DFT results

| compound | symmetry | method | formation energy per atom [eV per atom] |
|---|---|---|---|
| Sr4HfO6 | R-3c | SevenNet-0 (machine-learned potential) | -3.0 |